DFT results

| crystal | symmetry | system | functional | remark | result | expt. |
|---|---|---|---|---|---|---|
| Na2ThF6 | P-31m | - | HSE06 | - | theoretical lowest direct bandgap 8.936 eV | - |
| Ga2SeS | No. 8 | two-dimensional crystal, 1 layer | r2SCAN+D3(BJ) | - | theoretical lowest direct bandgap 2.678 eV | - |
| In5P2AsSb2 | Imm2 | - | HSE06 | - | theoretical lowest direct bandgap 0.220 eV | - |
| Rb3CoH6 (110) | No. 225 | 6.0 Å film | HISS+SOC | - | theoretical lowest direct bandgap 3.433 eV | - |
| CsZnInP2 (010) | No. 12 | 6.2 Å film | HSE06 | - | theoretical lowest direct bandgap 0.630 eV | - |
| RbK2H2F (001) | No. 139 | 8.4 Å film | HSE06 | - | theoretical lowest direct bandgap 4.746 eV | - |
| Bi2SO6 | No. 15 | - | HSE06 | - | theoretical lowest direct bandgap 4.473 eV | - |
| MgH2OCl2 (001) | No. 62 | 5.6 Å film | HSE06 | - | theoretical lowest direct bandgap 5.351 eV | - |
| AgCuIn2S4 (100) | No. 121 | 14.1 Å film | HSE06 | - | theoretical lowest direct bandgap 1.295 eV | - |
| Cu2SiSe3 | No. 9 | - | HSE06 | - | theoretical lowest direct bandgap 1.426 eV | - |
| BaCuSF | - | slab model of the (100) surface, about 8 Å thick, with H for the outermost F | N12-SX | - | theoretical lowest direct bandgap 2.736 eV | - |
| BaCdOPo | P63mc | (11-20) surface, 8.9 Å film | HSE06 | - | theoretical lowest direct bandgap 2.449 eV | - |
| SnGe2Se2Te (100) | No. 36 | 8.7 Å film | HSE06 | - | theoretical lowest direct bandgap 1.185 eV | - |
| LaYBC2 (100) | No. 107 | 7.5 Å film | HSE06 | - | theoretical lowest direct bandgap 0.227 eV | - |
| CaAg2TeSe4 (110) | No. 74 | 5.7 Å film | r2SCAN | - | theoretical lowest direct bandgap 1.308 eV | - |
| Pb2Cd2SnSe5 (010) | No. 166 | 8.4 Å film | HSEsol | - | theoretical lowest direct bandgap 1.526 eV | - |
| MgCN2 | P63/mmc | - | vdW-DF-cx | - | theoretical lowest direct bandgap 4.152 eV | - |
| PdPS (001) | No. 198 | 11.6 Å film | PBEsol | doubtful: the gap is so narrow that the bands may be crossed or inverted | theoretical lowest direct bandgap 0.201 eV | bulk PdPS (Pbcn): optical gap 1.38 eV (single crystal, 298 K, optical transmission) |
| AuCuF6 | No. 14 | - | HISS | - | theoretical lowest direct bandgap 0.734 eV | - |
| ZrTiSnS6 | R3 | - | HSE06+D3(BJ) | - | theoretical lowest direct bandgap 1.555 eV; hole eff. mass (directional harmonic avg.) 0.697 m₀ | - |
| RhSnTe (100) | No. 14 | 11.8 Å film | r2SCAN | doubtful: the gap is so narrow that the bands may be crossed or inverted | theoretical lowest direct bandgap 0.324 eV | - |
| Li3NbO4 | I4/mmm | - | HISS+SOC | - | theoretical lowest direct bandgap 3.512 eV | - |
| Sr2OsH6 | Fm-3m | (110) surface, 10.7 Å film | HSE06 | - | theoretical lowest direct bandgap 2.653 eV | - |
| Cs2CeCl6 | P-3m1 | - | HSE06 | - | theoretical lowest direct bandgap 3.381 eV | - |